| formula | symmetry | system | method | refractive index n at 248 nm from the HSE06 band structure | birefringence at 248 nm from the HSE06 band structure |
|---|---|---|---|---|---|
| orthorhombic Zn₃MgO₄ | Pmn2₁, orthorhombic | wavelength: 248 | HSE06 | 1.90 | 0.026 |
| stannite CdCu₂SiTe₄ | I4̄2m, tetragonal | wavelength: 248 | HSE06 | 2.63 | 0.305 |